Simulation summary

Ba3ZrTi2O9 in Pmm2, (010) in-plane biaxial strain of +3% by HSE06 -> calculated Eg (direct) 4.090 eV